| Compound | Symmetry | Case | Method | Remark | Result |
|---|---|---|---|---|---|
| cooperite (platinum(II) sulfide) | - | -1.5% equibiaxial strain in (100) | PET-MAD-S 1.6 (machine-learned potential) | without LO-TO splitting | highest-frequency Γ mode without LO–TO splitting 496 cm^-1 |
| InB4P4Sb | I-4 | - | r²SCAN | - | calculated density 4.462 g cm⁻³; average nearest-neighbour interatomic distance 2.076 angstrom; cell length a 7.762 angstrom; lattice constant c 4.988 angstrom; mean distance d_avg of the 4 nearest atoms from the In site 2.456 angstrom |